Simulation summary

Task: estimate the r²SCAN + spin-orbit coupling result for ZrNi$_{2}$Al$_{5}$ (#139) (remark: not checked against measurements).
Answer: areal ballistic conductance for transport normal to the (001) plane 0.299 ×10¹⁵ S/m², areal ballistic conductance for transport normal to the (100) plane 0.513 ×10¹⁵ S/m², areal ballistic conductance for transport normal to the (110) plane 0.520 ×10¹⁵ S/m², areal ballistic conductance for transport normal to the (101) plane 0.500 ×10¹⁵ S/m², areal ballistic conductance for transport normal to the (111) plane 0.513 ×10¹⁵ S/m² and ballistic conductance per area, mean over all planes 0.447 ×10¹⁵ S/m²

Task: estimate the HSE06 hybrid DFT result for L21 Ni$_{2}$HfAl (remark: not checked against measurements; this method has a lower state, which isn't used).
Answer: areal ballistic conductance for transport normal to the (001) plane 0.659 ×10¹⁵ S/m², areal ballistic conductance for transport normal to the (110) plane 0.749 ×10¹⁵ S/m², areal ballistic conductance for transport normal to the (111) plane 0.805 ×10¹⁵ S/m² and ballistic conductance per area, mean over all planes 0.747 ×10¹⁵ S/m²

Task: estimate the r²SCAN + spin-orbit coupling result for Nb$_{3}$Si (#82) (r2SCAN lattice parameters and atomic positions).
Answer: areal ballistic conductance for transport normal to the (001) plane 0.177 ×10¹⁵ S/m², areal ballistic conductance for transport normal to the (100) plane 0.233 ×10¹⁵ S/m², areal ballistic conductance for transport normal to the (110) plane 0.230 ×10¹⁵ S/m², areal ballistic conductance for transport normal to the (101) plane 0.194 ×10¹⁵ S/m² and areal ballistic conductance for transport normal to the (111) plane 0.201 ×10¹⁵ S/m²

Task: estimate the LAK result for C15 ScIr$_{2}$ (#227) (r2SCAN lattice parameters and atomic positions) (remark: the lattice has imaginary phonons at 295 K in one or more functionals).
Answer: areal ballistic conductance for transport normal to the (001) plane 0.388 ×10¹⁵ S/m², areal ballistic conductance for transport normal to the (110) plane 0.367 ×10¹⁵ S/m² and areal ballistic conductance for transport normal to the (111) plane 0.368 ×10¹⁵ S/m²

Task: estimate the HSE06 hybrid DFT result for Hf2Pt3 (I4/mmm) (r2SCAN structure) (remark: the lattice has imaginary phonons at 295 K in one or more functionals).
Answer: areal ballistic conductance for transport normal to the (001) plane 0.381 ×10¹⁵ S/m², areal ballistic conductance for transport normal to the (100) plane 0.583 ×10¹⁵ S/m², areal ballistic conductance for transport normal to the (110) plane 0.638 ×10¹⁵ S/m², areal ballistic conductance for transport normal to the (101) plane 0.579 ×10¹⁵ S/m² and areal ballistic conductance for transport normal to the (111) plane 0.634 ×10¹⁵ S/m²

Task: estimate the DFT (PBEsol) result for Ir$_{2}$P (#225) (remark: not checked against measurements; the lattice has imaginary phonons at 295 K in one or more functionals).
Answer: areal ballistic conductance for transport normal to the (001) plane 0.802 ×10¹⁵ S/m², areal ballistic conductance for transport normal to the (110) plane 0.828 ×10¹⁵ S/m², areal ballistic conductance for transport normal to the (111) plane 0.848 ×10¹⁵ S/m² and ballistic conductance per area, mean over all planes 0.824 ×10¹⁵ S/m²

Task: estimate the HSE06 hybrid DFT result for La$_{4}$MgIr (#216) (r2SCAN lattice parameters and atomic positions).
Answer: areal ballistic conductance for transport normal to the (001) plane 0.189 ×10¹⁵ S/m², areal ballistic conductance for transport normal to the (110) plane 0.183 ×10¹⁵ S/m² and areal ballistic conductance for transport normal to the (111) plane 0.185 ×10¹⁵ S/m²

Q: What does DFT (PBEsol) give for simple cubic Sb (r2SCAN lattice parameters and atomic positions) (remark: without dispersion, so weakly bound layers or chains may lie too far apart; the lattice has imaginary phonons at 295 K in one or more functionals)?
A: The areal ballistic conductance for transport normal to the (001) plane is 0.935 ×10¹⁵ S/m², the areal ballistic conductance for transport normal to the (110) plane is 1.10 ×10¹⁵ S/m² and the areal ballistic conductance for transport normal to the (111) plane is 1.21 ×10¹⁵ S/m².